w-ZnO with 4.17% Ge and 4.17% compensating vacancies on the cation sublattice, relaxed lattice parameters and positions (zero stress), one Zn44Ge2O48 SQS, no configurational averaging by HSE06 on r²SCAN+rVV10 geometries (remark: this method missed its lab check) -> calculated bandgap energy (counting any defect levels) 2.34 eV
rutile TiO2 with 4 Zn for Ti and 8 Sb for Ti in 12 formula units, lowest arrangement found, stress-free, space group P42/mnm by HSE06 on r²SCAN+rVV10 geometries (remark: not checked against measurements) -> calculated bandgap energy 2.80 eV
monoclinic Hf0.5Zr0.5O2, space group P21/c, doped with europium (12.5% of cation sites) and containing 3.12% compensating oxygen vacancies, relaxed lattice parameters and positions (zero stress), one Hf14Zr14Eu4O62 SQS, no configurational averaging by r2SCAN (remark: not checked against measurements; 4f levels left out) -> calculated bandgap energy (counting any defect levels) 4.13 eV
Si-doped layered hexagonal Al0.75Sc0.25N with charge-compensating cation vacancies (Si on 6.25%, vacancies on 2.08% of cation sites), layers held flat, epitaxially strained to the (0001) plane of the wurtzite phase at -2% biaxial strain, single Al32Sc12Si3N48 SQS by HSE06 on r²SCAN+rVV10 geometries (remark: this method missed its lab check) -> calculated bandgap energy (counting any defect levels) 3.16 eV
Cd-doped wurtzite ZnS with Cd on 8.33% of cation sites, relaxed lattice parameters and positions (zero stress), one Zn44Cd4S48 SQS, no configurational averaging by LDA (remark: the same calculation in HSE06 missed its lab check) -> calculated bandgap energy (counting any defect levels) 2.04 eV
wurtzite GaN with Ca on 8.33% of the cation sites and Hf on 8.33% of the cation sites, (0001) film at 0% biaxial strain, one quasi-random Ga40Ca4Hf4N48 cell, lowest unconstrained path found for polarization reversal in 48 formula units by HSE06 on r²SCAN+rVV10 geometries -> calculated bandgap energy (at the transition state) 2.86 eV
ZrO2 (polar orthorhombic Pca2₁) doped with In on 6.25% of the cation sublattice and charge-balanced by vacancies on 1.56% of O sites, (111)-oriented film at 0% epitaxial strain, biaxial, one Zr30In2O63 special quasirandom structure, uniform switching in which polar layers become spacers and vice versa by HSE06 on r²SCAN+rVV10 geometries -> calculated bandgap energy (at the transition state) 5.13 eV
a bilayer of BiTeI (I-Bi-Te from the bottom) on BiTeI (Te-Bi-I from the bottom) in AbC AcB stacking, sites lettered from the bottom, anions in capitals by LDA (remark: not checked against measurements) -> calculated bandgap energy 1.33 eV
perovskite SrTiO3 with 4 Sr replaced by Ca and 4 Ti by Hf in a supercell of 8 formula units, SQS, no configurational averaging, zero stress, space group: P1 by HSE06 on r²SCAN+rVV10 geometries (remark: not checked against measurements) -> calculated bandgap energy 4.24 eV
rock-salt MgO with 2 Y in place of Mg and 1 vacant Mg site in a 16 f.u. cell, lowest in energy of the arrangements tried, cell shape and volume relaxed, space group C2 by r²SCAN+rVV10 (remark: not checked against measurements) -> calculated bandgap energy 5.27 eV
HfO2, orthorhombic Pbca, antipolar, V_O site fraction 3.12%, uncompensated, constrained to polar-phase (001) (ε_biaxial = -2%), own most stable orientation, Hf32O62 per cell by LDA (remark: not checked against measurements) -> calculated bandgap energy (counting any defect levels) 1.30 eV
ZrO2 + 3.12 at.% Zn (cation basis), orthorhombic Pbca, antipolar, with 1.56% of O sites empty to balance the dopant charge, coherent with the (111) plane of the polar phase at 0% biaxial strain, in its own most stable orientation, one SQS supercell (Zr31ZnO63) by HSE06 on r²SCAN+rVV10 geometries (remark: not checked against measurements) -> calculated bandgap energy (counting any defect levels) 5.10 eV
ZrS2-supported HfSSe layer (S-Hf-Se bottom to top) in AbC BcA registry, stacking order: bottom → top, anions: uppercase, in-plane lattices: strained to match by HSE06 on r²SCAN+rVV10 geometries (remark: not checked against measurements) -> calculated bandgap energy 1.19 eV
4-layer GaS with AbbA CaaC AccA CbbC stacking, site order: bottom to top, uppercase = anion by HSE06 on r²SCAN+rVV10 geometries (remark: not checked against measurements) -> calculated bandgap energy 2.55 eV
tetragonal (P42/nmc) Hf0.5Zr0.5O2 with Pr on 12.5% of the cation sites and compensating vacancies on 3.12% of the O sites, stress-free, one quasi-random Hf14Zr14Pr4O62 cell by PBEsol (remark: not checked against measurements; the tetragonal cell is distorted, and is tetragonal only on average; 4f levels left out) -> calculated bandgap energy (counting any defect levels) 3.93 eV
wurtzite ZnS with Mg on 16.7% of the cation sites, stress-free, one quasi-random Zn40Mg8S48 cell by HSE06 (remark: this method missed its lab check) -> calculated bandgap energy (counting any defect levels) 3.52 eV
5-layer MoSe2 (AbA/CaC/BcB/CaC/AbA stacking), site order: bottom to top, uppercase = anion by LDA (remark: not checked against measurements) -> calculated bandgap energy 0.82 eV
P42/nmc tetragonal ZrO2 containing 6.25% calcium and 12.5% niobium on the metal sites, relaxed lattice parameters and positions (zero stress), one Zr26Nb4Ca2O64 SQS, no configurational averaging by HSE06 (remark: not checked against measurements; the tetragonal cell is distorted, and is tetragonal only on average) -> calculated bandgap energy (counting any defect levels) 4.94 eV
wurtzite AlN co-doped with Mg (8.33% of cation sites) and Ti (8.33% of cation sites), (0001) film biaxially strained by -2%, one Al40Mg4Ti4N48 SQS, P reversal in 48 f.u., lowest path found, path unconstrained by HSE06 on r²SCAN+rVV10 geometries -> calculated bandgap energy (at the transition state) 3.19 eV
an NbOI2-type monolayer of HfOBr2, relaxed from a polar start by r2SCAN (remark: not checked against measurements; it has no polar well) -> calculated bandgap energy 2.73 eV
antipolar orthorhombic (Pbca) HfO2 co-doped with 9.38 cat.% Y and 9.38 cat.% P, relaxed lattice parameters and positions (zero stress), one Hf26Y3P3O64 SQS, no configurational averaging by HSE06 on r²SCAN+rVV10 geometries (remark: not checked against measurements) -> calculated bandgap energy (counting any defect levels) 5.51 eV
AbA BcB-stacked Janus bilayer MoSSe (Se-Mo-S/S-Mo-Se), 4 GPa pressure applied perpendicular to the layers, first letter is the lowest site, anion sites in capitals by optB86b-vdW (remark: not checked against measurements) -> calculated bandgap energy 0.61 eV